1. CN (P6<sub>3</sub>mc, #186): DFT-r2SCAN V/N 6.5 Å³/atom
2. SnNiPt<sub>5</sub>Si<sub>2</sub> (I-4m2, #119): DFT-r2SCAN V/N 16.3 Å³/atom